First-principles data

* Nb3Mo5 (Im-3m): HSE06 density of states within about 0.4 eV of the Fermi energy 0.486 states/eV per atom